DFT results

r²SCAN run on K1 O7 Pu2 in Cmmm finished: site moments (Pu) = 1.43 μB
r²SCAN run on Sr1 Y8 in Fmmm finished: site moments (Sr) = 0.18 μB